Within harmonic transition-state theory on r2SCAN+rVV10//rev-vdW-DF2, the reaction Rh(CH2CHCHCH2)(Cp)* → Rh(CH2CHCCH2)(Cp)* + H* on Rh(111) precovered with 1.9 (Cp) per nm² (in-plane cell area 1.57 nm²) (remark: the same calculation in rev-vdW-DF2 missed its lab check on clean surfaces' barriers; DFT didn't follow the whole path; the slab's lower magnetic state isn't used; may be too fast, as any rise to the separated fragments isn't counted) is found to have a log10 of the reactive sticking coefficient at 300 °C, neglecting site blocking by the layer of 0.0. MoO2Cl2* → MoOCl2* + O* on Mo(321) precovered with 16.2 B/nm² (in-plane cell area 1.11 nm²) was studied in harmonic transition-state theory on rev-vdW-DF2 (remark: this method missed its lab check on clean surfaces' barriers; the search may have missed a lower arrangement of the layer; may be too fast, as any rise to the separated fragments isn't counted), where its log10 of the reaction probability per incident gas molecule at 300 °C equals 0.0. the reaction Ir(MeCp)(cod)* → Ir(cyclo[C(CH2)CHCHCHCH])(cod)* + H* on Ir(211) precovered with 5.5 H per nm² (1.82 nm² cell, cod: 1,5-cyclooctadiene) was studied in harmonic transition-state theory on r2SCAN+rVV10//rev-vdW-DF2 (remark: the same calculation in rev-vdW-DF2 missed its lab check on clean surfaces' barriers; the barrier may be far too high, as the path may not begin at the reactant's lowest pose; any barrier to entering the layer is left out; may be too fast, as any rise to the separated fragments isn't counted), where its log10 of the reactive sticking coefficient at 300 °C, neglecting site blocking by the layer equals 0.0. the reaction Ru(dmbd)(CO)3* → Ru(CH3C(CH)C(CH2)CH3)(CO)3* + H* on Ru(0001) precovered with 7.5 CO per nm² (1.59 nm² cell, dmbd: 2,3-dimethylbutadiene) was studied in harmonic transition-state theory on RPBE//rev-vdW-DF2 (remark: the barrier may be too high, as the path starts above the reactants' lowest state; only an estimate, as no saddle converged; may be too fast, as any rise to the separated fragments isn't counted), where its log10 of the reactive sticking coefficient at 300 °C, neglecting site blocking by the layer equals -26.9. the reaction Co(CH2CHCH2)(CO)3* → Co(CO)3* + CH2CHCH2* on Co/Si-terminated CoSi(100) precovered with 2.6 CH2CHCH2 per nm² (1.56 nm² cell) was studied in harmonic transition-state theory on optB88-vdW//rev-vdW-DF2 (remark: the same calculation in rev-vdW-DF2 missed its lab check on clean surfaces' barriers; any barrier to entering the layer is left out; may be too fast, as any rise to the separated fragments isn't counted), where its log10 of the reactive sticking coefficient at 300 °C, neglecting site blocking by the layer equals -3.1.